r2SCAN+rVV10 run on hydrogenated amorphous silicon carbonitride (SiCN:H) with 39% H (modelled as Si36N22C28H54), reaction Si-H + CH3OH → Si-OCH3 + H2 of one molecule with one Si-H bond, at one 1.49 Å bond picked as typical, with the attacked Si bonded to 1 H, 2 N and 1 C, and the leaving H to 1 Si, with the molecule beside it, before it reacts (remark: the glass is a bond-switching model) finished: Si–H distance (attacked atom to leaving atom) = 1.49 Å, Si(attacked)–O(molecule) distance = 4.09 Å, O–H distance (O from the molecule, H the transferred atom) = 0.98 Å, leaving-H to transferred-H distance = 4.57 Å